Simulation summary

Crystal; Space group; Case; Method; Remark; ²⁷Al isotropic hyperfine coupling constant [MHz]; ²⁷Al anisotropic hyperfine constant b (A∥ = a + 2b) [MHz]
AlN (aluminum nitride); -; complex formed by a Mg substitutional on Al and a Hf substitutional on Al, charge +1, spin 1/2, about Cs symmetry, nucleus: Al with 4 N at 1.87 to 1.91 Å, 1.91 Å from the atom with the most spin; HSE06; the isotropic part lacks core polarization; -27.1; 1.06
α-Al2O3; R-3c; Co on Al's site, charge +1, spin 1/2, about C3 symmetry, nucleus: Al with 6 O at 1.84 to 1.98 Å, 2.8 Å from the atom with the most spin, mean of 3 alike; PBEsol on HSE06 geometries; the isotropic part lacks core polarization; 3.83; 1.13